Computed values

- SnAu, (110) film, about 15 Å thick, with Al for the outermost Sn: LDA theoretical bandgap energy 0.00 eV
- Ge2STe (P21/m), (010)-oriented surface, slab thickness = 4.0 Å: GGA-PBEsol theoretical bandgap energy 0.36 eV
- ZrNb2CN2 (P-3m1): TM theoretical bandgap energy 0.00 eV
- CoAuCuSn3 (P-3m1), (10-10)-oriented surface, slab thickness = 7.0 Å: HSE theoretical bandgap energy 0.00 eV
- Sr2In3Bi2 (C2/m), (110)-oriented surface, slab thickness = 9.5 Å: HSE theoretical bandgap energy 0.00 eV
- TaGeSb (P4/nmm), (100)-oriented surface, slab thickness = 11.1 Å: r²SCAN theoretical bandgap energy 0.00 eV
- Mg6Pd2AlGa (Pmm2): HSE theoretical bandgap energy 0.00 eV
- InP, (100) film, about 14 Å thick, with As for the outermost P: GGA-PBEsol theoretical bandgap energy 0.85 eV
- RhPt5Pd4 (P4/mmm), (110)-oriented surface, slab thickness = 7.8 Å: r2SCAN+SOC theoretical bandgap energy 0.00 eV
- LaGa6 (P4/nbm): HSE theoretical bandgap energy 0.00 eV
- HfNiSi (R-3m), (10-11)-oriented surface, slab thickness = 3.5 Å: HSE12s theoretical bandgap energy 0.00 eV
- MgPb3S2Se2 (R-3m): HSE theoretical bandgap energy 0.66 eV
- Ga3AlPSb3, (11-20) film, about 8 Å thick (on the ordered crystal's own axes), with As for the outermost Sb: GGA-PBEsol theoretical bandgap energy 1.13 eV
- Mn3Al3SiGe2 (Fmm2): HSE theoretical bandgap energy 1.91 eV
- VMo, (001) surface slab, approx. thickness: 12 Å, orientation: {100} (parent cubic basis), substitution: Re for outermost Mo: HSE theoretical bandgap energy 0.00 eV
- Ti4CrGa3 (I4/mmm), (100) surface, 10.7 Å film: r²SCAN theoretical bandgap energy 0.00 eV
- MgZr3Pt2PdIn2 (Amm2), (010)-oriented surface, slab thickness = 19.6 Å: HSE theoretical bandgap energy 0.00 eV
- CrBO4 (I-4), (100)-oriented surface, slab thickness = 4.6 Å: PBEsol+U theoretical bandgap energy 1.22 eV
- MnAgZn (P4/nmm), (110)-oriented surface, slab thickness = 7.9 Å: r2SCAN+rVV10 theoretical bandgap energy 0.00 eV
- CsLaSTe (R3m): HISS theoretical bandgap energy 2.54 eV
- pyrite palladium dinitride (Pa-3): LDA (remark: doubtful: so small a gap may close between the k-points) theoretical bandgap energy 0.03 eV
- SnGeSSe (Pmmn), (100)-oriented surface, slab thickness = 4.0 Å: LDA theoretical bandgap energy 1.11 eV
- HgVO3 (P-1): N12-SX theoretical bandgap energy 2.88 eV
- Mg2YNi (Cmcm), (001) surface, 12.3 Å film: HSE theoretical bandgap energy 0.00 eV
- SnGe (Pmma), (001)-oriented surface, slab thickness 18.5 Å, H-passivated: LDA theoretical bandgap energy 0.00 eV
- Cr2TaNbC4 (R-3m), (11-20) surface, 4.6 Å film: HISS theoretical bandgap energy 0.00 eV
- InSe2 (C2/m): HSE03 theoretical bandgap energy 0.76 eV
- Rb2SrZn2S4 (C2/m): HSE theoretical bandgap energy 3.25 eV
- Zr2CrTi3 (P63/mmc): HSE theoretical bandgap energy 0.00 eV
- GaAl5 (P-6m2): HSE theoretical bandgap energy 0.00 eV
- Fr2HgF2Cl2 (I4/mmm), (100)-oriented surface, slab thickness = 5.0 Å: HSE theoretical bandgap energy 4.48 eV
- Pt5Se9Te (Cm): r2SCAN+D3(BJ) theoretical bandgap energy 0.00 eV